Simulation summary

wurtzite AlN (P63mc), N on Al's site, net spin 1 μB at charge +1 and 0 μB at charge 0; DD-r2SCAN; (0/+1) CTL above the VBM 2.75 eV; (0/+1) CTL below the CBM 3.90 eV
InGaZnO4 (IGZO) (P2/m), Li(Zn)–F(O), cation-ordered cell, minimum-energy defect configuration for every charge state; HSE06 hybrid DFT (remark: not checked against measurements); (+1/+2) CTL above the VBM 0.10 eV; pressure coefficient of ε(+2/+1) − EV -29 meV/GPa; shift per unit pressure of the (+2/+1) trap depth measured from the conduction band edge, EC − ET 52 meV/GPa